Calculated properties

the gas-phase ion-pair formation e⁻ + AlCl3(PMe3) → AlCl3⁻ + PMe3⁺ + e⁻ by CCSD(T)//ωB97X-D3(BJ) (remark: not checked against measurements) -> thermochemical threshold at 0 K 8.06 eV
gas-phase dissociative electron attachment e⁻ + La(SMe)3 → La(SMe)2 + SMe⁻ by CCSD(T)//ωB97X-D3(BJ) (remark: not checked against measurements) -> thermochemical threshold at 0 K 2.03 eV
gas-phase dissociative electron attachment e⁻ + CoCp(CO)(py) → CoCp(py)⁻ + CO, py: pyridine by r2SCAN-D4//ωB97X-D3(BJ) (remark: not checked against measurements; a ground state's spin is unsure) -> thermochemical threshold at 0 K 0.78 eV
gas-phase dissociative ionization e⁻ + IrH(chd) → IrH + chd⁺ + 2 e⁻, chd: 1,3-cyclohexadiene by CCSD(T)//ωB97X-D3(BJ) (remark: not checked against measurements; some of this molecule's thresholds have a large triples correction) -> thermochemical threshold at 0 K 11.39 eV
gas-phase ion-pair formation e⁻ + W(NtBu)2(NMe2) → W(NtBu)2⁻ + NMe2⁺ (rearranged) + e⁻ by ωB97M-V//ωB97X-D3(BJ) (remark: not checked against measurements) -> thermochemical threshold at 0 K 8.36 eV
Cl⁻/SiCl2(py) DEA channel (gas phase, SiCl(py) as the neutral fragment), py: pyridine by CCSD(T)//ωB97X-D3(BJ) (remark: not checked against measurements) -> thermochemical threshold at 0 K 0.59 eV
the gas-phase dissociative ionization e⁻ + BCl2(hfac) → BCl2 + hfac⁺ (rearranged) + 2 e⁻, hfac: hexafluoroacetylacetonato by B2GP-PLYP-D3(BJ)//ωB97X-D3(BJ) (remark: not checked against measurements) -> thermochemical threshold at 0 K 15.54 eV
the gas-phase dissociative electron attachment e⁻ + SbMe2(NEt2) → SbMe(NEt2)⁻ + CH3 by r2SCAN-D4//ωB97X-D3(BJ) (remark: not checked against measurements) -> thermochemical threshold at 0 K 1.29 eV
gas-phase ion-pair formation e⁻ + Rh(CO)(NH3) → Rh(NH3)⁻ (as loosely held pieces) + CO⁺ + e⁻ by PBE0-D3(BJ)//ωB97X-D3(BJ) (remark: not checked against measurements) -> thermochemical threshold at 0 K 16.34 eV
gas-phase dissociative electron attachment e⁻ + YPhCl2 → YPhCl + Cl⁻ by ωB97M-V//ωB97X-D3(BJ) (remark: not checked against measurements) -> thermochemical threshold at 0 K 1.82 eV
gas-phase ion-pair formation e⁻ + Hf(NMe2)3(O2CH) → Hf(NMe2)3⁺ + O2CH⁻ + e⁻ by ωB97M-V//ωB97X-D3(BJ) (remark: not checked against measurements) -> thermochemical threshold at 0 K 7.78 eV
the gas-phase ion-pair formation e⁻ + TaCl4(Me-amd) → TaCl3(Me-amd)⁺ + Cl⁻ + e⁻, Me-amd: N,N'-dimethylacetamidinato by r2SCAN-D4//ωB97X-D3(BJ) (remark: not checked against measurements) -> thermochemical threshold at 0 K 6.27 eV
the gas-phase ion-pair formation e⁻ + LaCp2(SH) → LaCp(SH)⁺ + Cp⁻ + e⁻ by r2SCAN-D4//ωB97X-D3(BJ) (remark: not checked against measurements) -> thermochemical threshold at 0 K 7.55 eV
gas-phase dissociative electron attachment e⁻ + Pt(CO)3(SMe2) → Pt(CO)3⁻ + Me2S by PBE0-D3(BJ)//ωB97X-D3(BJ) (remark: not checked against measurements) -> thermochemical threshold at 0 K -0.88 eV
the gas-phase dissociative ionization e⁻ + Fe(CO)3(NH3) → Fe(CO)3 + NH3⁺ + 2 e⁻ by CCSD(T)//ωB97X-D3(BJ) (remark: not checked against measurements; some of this molecule's thresholds have a large triples correction; spin-contaminated) -> thermochemical threshold at 0 K 11.55 eV
gas-phase EI fragmentation pathway ZrCl3(O2CH) + e⁻ → ZrCl2(O2CH) + Cl⁺ + 2e⁻ by CCSD(T)//ωB97X-D3(BJ) (remark: not checked against measurements) -> thermochemical threshold at 0 K 17.62 eV